Task: estimate the DFT (PBEsol) result for SnGeSi4 (Cm, monoclinic).
Answer: V/N 22.5 Å^3/atom

Task: estimate the DFT-LDA result for CaZnGe (P63/mmc).
Answer: V/N 20.1 Å^3/atom